Calculated properties

Crystal & Space group & Case & Functional & Remark & Result \\
\hline
As8Ga7In & F-43m & - & DFT-HSE06 & - & computed band gap including spin-orbit coupling 1.02 eV \\
K2LiLuH6 & Fm-3m & - & DFT-r2SCAN & - & V/N 14.9 Å3/atom \\
Dy15O25Tl & P1 & - & DFT-r2SCAN & - & stabilization energy due to electron self-trapping 1.54 eV; energy of the self-trapped electron level below the conduction band edge 3.09 eV \\
La2NiO6Os & P2_1/c & - & DFT-r2SCAN & - & V/N 12.4 Å3/atom \\
RhIrP & F-43m & (210) surface & DFT-r2SCAN & - & surface energy γ 2.16 J/m² \\
Sc9W4O26 & C2/m & - & r²SCAN+U & the magnetic order is undecided & net spin moment 0.03 μ_B/atom \\
AcClS & Pnma & - & r²SCAN+rVV10 & - & formation energy per atom -2.73 eV atom⁻¹ \\
CuF14In2Sb & P-1 & - & HSE06+D3 & - & computed minimum direct band gap 2.85 eV; computed band gap including spin-orbit coupling 2.84 eV; ρ 4.31 g/cm^3; energy relative to the most stable decomposition products 25 meV per atom \\
BiLaO4 & C2/c & - & DFT-r2SCAN & - & V/N 14.5 Å3/atom \\
antifluorite Be2Si & - & - & DFT-HSE06 & - & computed band-gap energy 0.00 eV \\
SrLaBiTe & F-43m & - & r²SCAN+rVV10 & - & V/N 37.0 Å3/atom \\
Ta16S33 & R3m & - & r²SCAN+rVV10 & - & formation energy per atom -1.15 eV atom⁻¹ \\
As8S32Sc33 & C2/m & - & r²SCAN+rVV10 & - & formation energy per atom -2.04 eV atom⁻¹ \\
CdF6MgRb2 & P4/mmm & - & DFT-r2SCAN & - & net spin moment 0.00 μ_B/atom \\
CoMg6O7 & R-3 & - & DFT-HSE06 & the magnetic order is undecided & net spin moment 0.21 μ_B/atom \\
Be4O7PbTi & P6_3mc & neutral vacant O site, O-rich limit & DFT-r2SCAN & - & defect formation energy 6.62 eV \\